Simulation summary

free-standing α-Ga2O3(10-10) thin film (corundum, R-3c, 10 cation layers), indexed on a 5.0 × 5.0 × 13.4 Å cell, with 3 H2O taken up on each face per 67 Å² cell / LDA on r²SCAN+rVV10 geometries (remark: not checked against measurements) / energy relative to the bulk β (C2/m) phase and free H2O at 0 K 74.1 meV per cation / energy of the crystal that it was cut from relative to the bulk β (C2/m) phase -6.1 meV per cation